Simulation summary

Q: What does rev-vdW-DF2 give for Ti(CH3CH(CH2)O)(CH3CH(CH3)O)3 adsorbed on Si/Ti-terminated Ti5Si3(0001) (remark: the program warned about an electronic state)?
A: The largest Ti-O bond length inside the adsorbate is 2.15 Å and the largest C-O bond length inside the adsorbate is 1.45 Å.

Q: What does r2SCAN give for Ru at the coincidence interface of Mo(110) with Ru(0001) (one solute atom per 1.05 nm², matched at 15:16 surface cells, rotated by 24.7°, Ru strained by 3% and 0.9%) (remark: this method missed its lab check; an idealized interface, with no sites tried inside the Ru)?
A: The Rice-Wang embrittlement energy per solute atom, signed negative for embrittlers and positive for cohesion enhancers, solute ending up on the Ru fracture surface is 1.04 eV and the Δ(2γ_int), solute on the Ru fracture surface is 0.16 J m-2.

Q: What does r2SCAN-D4//ωB97X-D3(BJ) give for the CO-loss channel of dissociative electron attachment to gaseous Mo(CO)(PH3), with Mo(PH3)⁻ formed as loosely held pieces (remark: not checked against measurements; a ground state's spin is unsure; the neutral has a lower form)?
A: The thermodynamic energy threshold E_thr at 0 K is 1.32 eV.

Task: estimate the r2SCAN on r2SCAN+rVV10 geometries result for a Si atom (bonded to H and 3 C) of intact adsorbed SiHMe3 on clean m-HfO2(-111) (coverage 0.76 per nm²).
Answer: Bader effective charge of silicon in the ground state 2.75 e, final-state Bader charge of Si, including the core-hole charge 1.77 e and Bader electrons gained by the adsorbate upon core-hole creation (overestimates the charge transfer) 0.14

Task: estimate the r2SCAN+rVV10 result for a gain peak (mostly the O-H stretch of hydrogen-bonded OH bonded to Hf and Si) in the infrared difference spectrum (after less before, reacting groups only, field normal to the surface, 20 cm-1 line width) of the step O-HfI3* + H2O → O-HfI2(OH)* + HI (earlier: HfI4 binds at O-H and loses I as HI) on low-cristobalite SiO2(101) (single-silanol coverage: 4.9 nm⁻²) (1.6 nm² cell) (remark: not checked against measurements; the product may have lower forms).
Answer: IR intensity gain per cell, expressed as a single line of equal peak height 95 km/mol

Task: estimate the r2SCAN result for an O atom (bonded to 3 In; 3.66 Å from the defect) at an O vacancy holding one H (charge +1; as H on metal; the missing O was bonded to 1 In and 3 Ga; nearest metals Ga at 1.9 Å, Ga at 1.9 Å, Ga at 2.2 Å, In at 2.3 Å and Ga at 3.4 Å) in amorphous In-Ga oxide (In:Ga = 1:2) (remark: such values missed their lab check; a learned potential made the glass).
Answer: ¹⁷O quadrupolar coupling constant C_Q 4.42 MHz and EFG asymmetry parameter η 0.65

Task: estimate the HSE06 ΔSCF on r2SCAN geometries result for a Mg substitutional on Ga paired with a B substitutional on Ga in GaAs (charge -1, atom: B with 4 As at 2.13 to 2.18 Å, part of the defect) (remark: such values missed their lab check, which had only other elements; one k-point can split like atoms by about 0.3 eV).
Answer: B 1s BE shift referenced to the boron-on-gallium defect with charge 0 -0.30 eV

Task: estimate the rev-vdW-DF2 result for the reaction MoF6* → MoF5* + F* on Si-terminated Mo3Si(110) precovered with 3.0 N(CH3)2 per nm² (1.35 nm² cell) (remark: the layer rearranges into a higher form than its reference, and a lower one may exist).
Answer: d(Mo–F) at the transition state for the bond being cleaved 2.48 Å, magnitude of the imaginary frequency at the transition state in the rigid-slab approximation 140 cm⁻¹, transition-state net Bader charge of the adsorbate -2.11 e and ZPVE correction to the forward barrier height 0.01 eV

Task: estimate the rev-vdW-DF2 on r2SCAN+rVV10 geometries result for one Ta atom on free-standing monolayer h-BN with a single B vacancy, at 6% biaxial tension (remark: the same calculation in r2SCAN+rVV10 missed its lab check).
Answer: relative energy of the deepest site (zero: adatom on pristine sheet) -11.53 eV and ΔETS for passing through the sheet (ref. adatom on pristine sheet) -11.48 eV

Q: What does r2SCAN+rVV10 give for the etch step (*N)2SiF2 + H2O(g) → (*N)SiF2(OH) + *NH (H2O breaking the Si-N back bond; once the site has reacted with 1 HF; the site also has a dative bond to *NH2) on β-Si3N4(0001) with a mixed termination of 6.0 NH and 6.0 F per nm² (1.50 nm² cell) (remark: other bonds change too)?
A: The change in zero-point energy from the separated reactants to the product is 0.06 eV.

Task: estimate the r2SCAN+rVV10//rev-vdW-DF2 result for the dissociation of adsorbed MoOCl4 into adsorbed MoCl4 and O on CO-precovered Mo(110) (10.7 CO per nm²) (1.12 nm² cell) (remark: the same calculation in rev-vdW-DF2 missed its lab check on clean surfaces' barriers; the layer rearranges into a higher form than its reference, and a lower one may exist; any barrier to entering the layer is left out; only an estimate, as no saddle converged; the top lies below the separated reactants or products).
Answer: transition-state level on the energy profile, with the gas-phase reactant as zero -0.86 eV

Task: estimate the HSE06 on r2SCAN+rVV10 geometries result for polar Pca2₁ ZrO2 containing Nd on 6.25% of cation sites together with compensating O-site vacancies on 1.56% of O sites ((001) film at 0% biaxial strain, one quasi-random Zr30Nd2O63 cell) (remark: not checked against measurements; 4f levels left out).
Answer: calculated band gap (counting any defect levels) 4.82 eV

Task: estimate the rev-vdW-DF2 result for N2 adsorbed on the (111) surface of Ir precovered with 2.5 Me-amd per nm² (1.61 nm² cell, Me-amd: N,N'-dimethylacetamidinate) (remark: this method missed its lab check on clean surfaces; the clean surface's cell may differ in width).
Answer: E_ads − E_ads(clean surface), positive if weaker 0.01 eV

Q: What does ωB97M-V/C-PCM//B3LYP-D4 give for the aqueous reaction between the NH2O⁻ anion and SiF3-CH2SiH3 (a cluster analogue of SiC or SiCO) that breaks the Si–C linkage (3 further explicit waters, etchant at 1 mol/L, associative path) (remark: this method missed its lab check; the change with temperature is unreliable)?
A: The base-10 logarithm of the per-bond Eyring rate in s⁻¹ at 80 °C and an etchant concentration of 1 mol L⁻¹ is -8.2.

Q: What does r2SCAN ΔSCF on HSE06 geometries give for an O atom (bonded to 2 Si at 1.69 to 1.70 Å, 1 Hf at 2.52 Å and 1 Zr at 2.79 Å; 2.8 Å from the defect's centre; 0.4 Å into the amorphous SiO2 from the interface) at an O vacancy with added Cl (charge +1; 0.1 Å into the amorphous SiO2 from the interface) in a stack of o-Hf0.5Zr0.5O2(100)/a-SiO2 heterostructure (remark: atoms' shifts narrowly missed their lab check; one small model of the interface; the alloy is an ordered stand-in; includes this model's interface dipole)?
A: The ΔEB(O 1s) relative to the mean defect-free o-Hf0.5Zr0.5O2 line is 2.42 eV.

Q: What does RPBE on r2SCAN geometries give for Sn migration by the vacancy mechanism in TaC (space group Fm-3m) (on Ta's site, paired with a vacancy of Ta) (remark: not checked against measurements)?
A: The vacancy–solute binding energy, positive for attraction is 0.11 eV.

Q: What does HSE06 (partly with r2SCAN force constants) + T-matrix and Boltzmann transport give for a S substitutional on Ge in zinc blende GeSi (ordered model, neutral, 1e20 defects/cm³) (remark: the same calculation in r2SCAN missed its lab check; rough, as its electronic state depends on the k-points; the real, disordered material conducts heat much less well; rough, as a distortion around the defect is nearly unstable; the force constants are rough)?
A: The mean phonon-defect scattering rate τ⁻¹ at a frequency of 0.5 THz is 1.5 ns⁻¹, the mean phonon-defect scattering rate τ⁻¹ at a frequency of 1 THz is 67 ns⁻¹, the mean phonon-defect scattering rate τ⁻¹ at a frequency of 1.5 THz is 550 ns⁻¹, the mean phonon-defect scattering rate τ⁻¹ at a frequency of 2 THz is 160 ns⁻¹, the mean phonon-defect scattering rate τ⁻¹ at a frequency of 3 THz is 95 ns⁻¹ and the mean phonon-defect scattering rate τ⁻¹ at a frequency of 4 THz is 85 ns⁻¹.

Q: What does r2SCAN on HSE06 geometries give for substitutional Si paired with substitutional B in diamond (C) (charge 0, spin 1/2, about C3v symmetry, nucleus: C with 4 C at 1.53 to 1.55 Å, 4.2 Å from the atom with the most spin, mean of 3 alike) (remark: in a test radical the isotropic part was over 25% off the all-electron value)?
A: The isotropic ¹³C hyperfine coupling constant is 6.07 MHz and the axial component b of the carbon-13 hyperfine tensor (A∥ = a + 2b) is 2.44 MHz.

Task: estimate the PBEsol result for randomly placed Ta atoms on Ti sites in TiSi2 (space group Fddd) (11.9 per 100 lattice sites, or 36% of the Ti sites).
Answer: r.m.s. atomic displacement √⟨u²⟩ relative to the lattice sites 0.03 Å and largest principal strain against the perfect crystal at equal volume, in any cell, uncertain by up to 2 points 0.2 %

Task: estimate the r2SCAN result for an O atom (bonded to 3 Ga; 2.83 Å from the defect) at an O vacancy holding one H (charge +1; as H on metal; the missing O was bonded to 3 Ga; nearest metals Ga at 1.8 Å, Ga at 2.1 Å, Ga at 2.4 Å, Ga at 3.2 Å and Ga at 3.5 Å) in amorphous Ga2O3 (remark: such values missed their lab check; a learned potential made the glass).
Answer: ¹⁷O quadrupolar coupling constant C_Q 4.22 MHz and EFG asymmetry parameter η 0.48

Q: What does LAK on r2SCAN geometries give for an O atom (bonded to 2 In, 1 Ga and 1 Zn; to 1 In, 1 Ga and 1 Zn without the defect; 3.42 Å from the defect) at an O vacancy with one H 3.9 Å away (charge -1; as H on metal; the missing O was bonded to 1 In, 2 Ga and 1 Zn; the metals nearest to the vacant site are Zn at 1.5 Å, Ga at 1.8 Å, Ga at 2.1 Å, Zn at 2.6 Å and In at 3.6 Å) in amorphous 2:3:1 indium-gallium-zinc oxide (remark: such values missed their lab check; a learned potential made the glass; metals trap two of the electrons, and in HSE06 such forms are almost never as stable as charge +1)?
A: The ¹⁷O quadrupolar coupling constant C_Q is 3.15 MHz.

Task: estimate the r2SCAN with a full core hole result for an O atom (neighbours Ga at 1.85 Å (which has 4 O), Zn at 1.92 Å (4 O), Zn at 1.94 Å (4 O)) in amorphous Ga-Zn mixed oxide with a molar Ga-to-Zn ratio of 1:2 (defect-free, quenched sample 1, 1 eV broadening, energy scale calibrated to ZnO's measured peak) (remark: not checked against measurements; a learned potential made the glass).
Answer: maximum cross-section σ_max of the 1st of 5 O K-edge absorption peaks 0.98 Mb, σ_peak (O K-edge, 2nd of 5 peaks) 0.88 Mb, O K-edge XANES peak cross-section (peak 3 of 5) 0.58 Mb, O K-edge absorption cross section at the 4th of 5 peaks 0.55 Mb and O K-edge absorption cross section at the 5th of 5 peaks 0.39 Mb

Task: estimate the r2SCAN result for a Bi substitutional on Sn in tetragonal rutile SnO2 (in its lowest form at each charge) (remark: not checked against measurements).
Answer: Ω_rel at q = 0 9.3 Å^3

Q: What does HSE06 ΔSCF on r2SCAN geometries give for an O atom (neighbours Ga at 1.91 Å (which has 5 O), Ga at 1.92 Å (4 O), Zn at 1.97 Å (4 O), Ga at 2.28 Å (5 O); 3.67 Å from the defect) at interstitial H (charge -1; as H on metal; nearest metals Ga at 1.8 Å, Zn at 1.8 Å, Zn at 2.8 Å, In at 2.9 Å and Ga at 3.1 Å) in amorphous 1:3:2 indium-gallium-zinc oxide (remark: not checked against measurements; a learned potential made the glass; usually not the lowest form at this charge; without the cell's charged background, about 0.2 eV higher per unit of positive charge)?
A: The oxygen 1s core-level binding energy minus its mean value in the film without defects is -0.62 eV.

Task: estimate the RPBE//rev-vdW-DF2 result for the reaction Ni(PF3)4* → Ni(PF3)3* + PF3* on Al/Ni-terminated NiAl(110) precovered with 1.8 CH3CH(CH2)CH3 per nm² (1.64 nm² cell) (remark: only an estimate, as no saddle converged).
Answer: transition-state level on the energy profile, with the gas-phase reactant as zero 2.63 eV and TS energy shift, covered minus clean surface, gas-referenced 0.98 eV

Q: What does PBEsol ΔSCF on r2SCAN+rVV10 geometries give for a Ti atom (in F3Ti; bonded to 3 F, and to N of the surface) of the adsorbed product of the step N-H* + TiF4 → N-TiF3* + HF on NH/TiN(111) (1 ML, bulk-continuation N sites) (coverage 1.08 per nm²) (remark: its lab check passed, but had no case like this; an idealized termination; the product may have lower forms; less sure for a transition metal in a compound)?
A: The Ti 2p3/2 binding energy shift relative to the substrate peak is 1.46 eV.

Q: What does HSE06 on r2SCAN+rVV10 geometries give for monoclinic ZrO2 (P21/c) alloyed with Ca and Mo at 6.25% and 6.25% of the metal sites, respectively (stress-free, one quasi-random Zr28Ca2Mo2O64 cell) (remark: not checked against measurements)?
A: The relative energy with respect to the ferroelectric Pca2_1 phase is -44.5 meV per formula unit.

Q: What does HSE06 on r2SCAN geometries give for an O atom (bonded to 4 In at 2.05 to 2.45 Å) in amorphous In-Zn mixed oxide with a molar In-to-Zn ratio of 2:1 (defect-free, quenched sample 3) (remark: such values missed their lab check; a learned potential made the glass)?
A: The ¹⁷O quadrupolar coupling constant C_Q is -2.78 MHz.

Q: What does r2SCAN+rVV10 give for the reaction B-C + CH3OH → B-OCH3 + H-C of one molecule with one B-C bond in SiBCN (amorphous, 8 at% H, model formula Si28B24N54C8H10) (at one 1.55 Å bond picked as typical, with the attacked B bonded to 2 N and 1 C, and the leaving C to 2 B and 2 Si at angles of 99°, 111° and 118° to the bond, in the product) (remark: the glass is a bond-switching model)?
A: The q_Bader(attacked B) is 2.32 e, the Bader charge on the leaving C atom is -2.15 e, the Bader charge of the oxygen from the molecule is -1.39 e and the net atomic charge of the transferred H from Bader analysis is 0.04 e.

Task: estimate the DD-r2SCAN result for interstitial N in HfZrO4 (space group Pc) (net spin 0 μB at charge +3 and 1 μB at charge +2, in a metastable form at charge +3) (remark: such values missed their lab check).
Answer: free-to-bound emission linewidth at 0 K (electron capture in charge state +3) 0.53 eV

Q: What does DD-r2SCAN give for a vanadium substitutional on La in hexagonal La2O3 (space group P-3m1) (net spin 1 μB at charge +3 and 0 μB at charge +2) (remark: the host also self-traps holes; such barriers missed their lab check, and real ones can be far lower)?
A: The classical barrier to hole trapping by the defect in charge state +2, from configuration-coordinate curves is 0.00 eV and the activation barrier for capture of a hole at charge +2, Marcus model is 0.00 eV.

Q: What does LAK on r2SCAN geometries give for an O atom (bonded to 3 Ga and 1 Zn; 3.53 Å from the defect) at an O vacancy (charge +2; the missing O was bonded to 2 Ga and 2 Zn; nearest metals Ga at 2.2 Å, Ga at 2.4 Å, Zn at 2.5 Å, Zn at 2.8 Å and Ga at 3.4 Å) in amorphous Ga-Zn mixed oxide with a molar Ga-to-Zn ratio of 5:1 (remark: such values missed their lab check; a learned potential made the glass)?
A: The ¹⁷O quadrupolar coupling constant C_Q is 2.26 MHz.